Simulation summary

r2SCAN+SOC run on triclinic C19H15NO5 (P-1) finished: spin splitting ΔE_VB = 0.00 meV, valence-band spin-splitting strength α_v = 0.00 eV Å, conduction band spin-splitting energy = 0.00 meV, spin-splitting coefficient α for conduction electrons = 0.00 eV Å
r2SCAN+SOC run on monoclinic Sn5S2Br6 (C2/m) finished: spin splitting ΔE_VB = 0.00 meV, valence-band spin-splitting strength α_v = 0.00 eV Å, conduction band spin-splitting energy = 0.00 meV, spin-splitting coefficient α for conduction electrons = 0.00 eV Å
r2SCAN+SOC run on trigonal Mg2Al2Se4S (P-3m1) finished: spin splitting ΔE_VB = 0.00 meV, valence-band spin-splitting strength α_v = 0.00 eV Å, conduction band spin-splitting energy = 0.00 meV, spin-splitting coefficient α for conduction electrons = 0.00 eV Å
r2SCAN+SOC run on rhombohedral RbNa2Ag3As2 (R-3m) finished: spin splitting ΔE_VB = 0.00 meV, valence-band spin-splitting strength α_v = 0.00 eV Å, conduction band spin-splitting energy = 0.00 meV, spin-splitting coefficient α for conduction electrons = 0.00 eV Å
r2SCAN+SOC run on monoclinic Ga2Te5 (Cc) finished: spin splitting ΔE_VB = 100 meV, valence-band spin-splitting strength α_v = 1.4 eV Å, conduction band spin-splitting energy = 7 meV, spin-splitting coefficient α for conduction electrons = 0.22 eV Å
r2SCAN+SOC run on orthorhombic TaSbO4 (Pnna) finished: spin splitting ΔE_VB = 0.00 meV, valence-band spin-splitting strength α_v = 0.00 eV Å, conduction band spin-splitting energy = 0.00 meV, spin-splitting coefficient α for conduction electrons = 0.00 eV Å
r2SCAN+SOC run on tetragonal Fr2AsOF5 (I4mm) finished: spin splitting ΔE_VB = 2 meV, valence-band spin-splitting strength α_v = 0.07 eV Å, conduction band spin-splitting energy = 0.00 meV
r2SCAN+SOC run on CaTi2O5 (Pmmn) finished: spin splitting ΔE_VB = 0.00 meV, valence-band spin-splitting strength α_v = 0.00 eV Å, conduction band spin-splitting energy = 0.00 meV, spin-splitting coefficient α for conduction electrons = 0.00 eV Å
r2SCAN+SOC run on Ag3In(IO3)6 (P-1) finished: spin splitting ΔE_VB = 0.00 meV, valence-band spin-splitting strength α_v = 0.00 eV Å, conduction band spin-splitting energy = 0.00 meV, spin-splitting coefficient α for conduction electrons = 0.00 eV Å
r2SCAN+SOC run on BaZnSn2S6 (C2/c) finished: spin splitting ΔE_VB = 0.00 meV, valence-band spin-splitting strength α_v = 0.00 eV Å, conduction band spin-splitting energy = 0.00 meV, spin-splitting coefficient α for conduction electrons = 0.00 eV Å
r2SCAN+SOC run on hexagonal Sc2O2Se (P63/mmc) finished: spin splitting ΔE_VB = 0.00 meV, valence-band spin-splitting strength α_v = 0.00 eV Å, conduction band spin-splitting energy = 0.00 meV, spin-splitting coefficient α for conduction electrons = 0.00 eV Å
r2SCAN+SOC run on monoclinic TlAuTc2O8 (C2/m) finished: spin splitting ΔE_VB = 0.00 meV, valence-band spin-splitting strength α_v = 0.00 eV Å, conduction band spin-splitting energy = 0.00 meV, spin-splitting coefficient α for conduction electrons = 0.00 eV Å
r2SCAN+SOC run on triclinic Cd(C2H6OS)2(SCN)2 (P-1) finished: spin splitting ΔE_VB = 0.00 meV, valence-band spin-splitting strength α_v = 0.00 eV Å, conduction band spin-splitting energy = 0.00 meV, spin-splitting coefficient α for conduction electrons = 0.00 eV Å
r2SCAN+SOC run on Li2BiSbTe4 (P2/m) finished: spin splitting ΔE_VB = 0.00 meV, valence-band spin-splitting strength α_v = 0.00 eV Å, conduction band spin-splitting energy = 0.00 meV, spin-splitting coefficient α for conduction electrons = 0.00 eV Å
r2SCAN+SOC run on trigonal HfSnBr6 (P-31c) finished: spin splitting ΔE_VB = 0.00 meV, valence-band spin-splitting strength α_v = 0.00 eV Å, conduction band spin-splitting energy = 0.00 meV, spin-splitting coefficient α for conduction electrons = 0.00 eV Å
r2SCAN+SOC run on triclinic C11H12N2O2 (P-1) finished: spin splitting ΔE_VB = 0.00 meV, valence-band spin-splitting strength α_v = 0.00 eV Å, conduction band spin-splitting energy = 0.00 meV, spin-splitting coefficient α for conduction electrons = 0.00 eV Å
r2SCAN+SOC run on monoclinic K2Cd2O3 (P21/c) finished: spin splitting ΔE_VB = 0.00 meV, valence-band spin-splitting strength α_v = 0.00 eV Å, conduction band spin-splitting energy = 0.00 meV, spin-splitting coefficient α for conduction electrons = 0.00 eV Å
r2SCAN+SOC run on orthorhombic RbSnF3 (Pmmn) finished: spin splitting ΔE_VB = 0.00 meV, valence-band spin-splitting strength α_v = 0.00 eV Å, conduction band spin-splitting energy = 0.00 meV, spin-splitting coefficient α for conduction electrons = 0.00 eV Å
r2SCAN+SOC run on tetragonal BiPaSi2O8 (I-4m2) finished: spin splitting ΔE_VB = 0.00 meV, valence-band spin-splitting strength α_v = 0.05 eV Å, conduction band spin-splitting energy = 27 meV
r2SCAN+SOC run on tetragonal Rb2BiInTe4 (I-42m) finished: spin splitting ΔE_VB = 2 meV, conduction band spin-splitting energy = 300 meV
r2SCAN+SOC run on monoclinic C6H17BClN (P21) finished: spin splitting ΔE_VB = 1 meV, conduction band spin-splitting energy = 0.00 meV
r2SCAN+SOC run on tetragonal Ti2GeO6 (P42/mnm) finished: spin splitting ΔE_VB = 0.00 meV, valence-band spin-splitting strength α_v = 0.00 eV Å, conduction band spin-splitting energy = 0.00 meV, spin-splitting coefficient α for conduction electrons = 0.00 eV Å
r2SCAN+SOC run on C4H6BF4LiO2 (P212121) finished: spin splitting ΔE_VB = 1 meV, conduction band spin-splitting energy = 1 meV
r2SCAN+SOC run on monoclinic UO2(H2AsO4)2·H2O (C2/c) finished: spin splitting ΔE_VB = 0.00 meV, valence-band spin-splitting strength α_v = 0.00 eV Å, conduction band spin-splitting energy = 0.00 meV, spin-splitting coefficient α for conduction electrons = 0.00 eV Å